KNaTe(001) surface [Pnma, orthorhombic], film thickness 18.5 Å; DFT (LDA); electron affinity 2.03 eV
PZT 50/50 [P4/mmm, tetragonal]; MACE-MPA-0 (machine-learned potential); shear modulus (Hill average) 78.98 GPa; Young's modulus (Hill average) 204.6 GPa; elastic constant C11 272.3 GPa; elastic constant C12 122.6 GPa; elastic constant C13 105.8 GPa; elastic constant C33 283.2 GPa [measured: PbZr0.5Ti0.5O3 (alloy): shear modulus 30 GPa (ceramic, sample possibly porous)]